Computed values

A PKA on the Hf sublattice of HfO2 (monoclinic baddeleyite structure, axes a < b < c, β = 99°, bonded to 7 O, 192-atom cell at 0 K, kicked along [-0.66 0.46 -1], 10° from pointing at a bonded neighbour, on a line that passes 0.4 Å from the O atom 2.2 Å ahead) was studied in r2SCAN molecular dynamics, where its maximum kinetic energy of any atom other than the PKA at a recoil energy of 11.9 eV equals 1.2 eV, its maximum kinetic energy of any atom other than the PKA at a recoil energy of 17.2 eV equals 2.1 eV, its maximum kinetic energy of any atom other than the PKA at a recoil energy of 20.6 eV equals 2.7 eV, its maximum kinetic energy of any atom other than the PKA at a recoil energy of 24.8 eV equals 3.5 eV, its maximum kinetic energy of any atom other than the PKA at a recoil energy of 29.7 eV equals 4.5 eV and its maximum kinetic energy of any atom other than the PKA at a recoil energy of 35.7 eV equals 5.8 eV.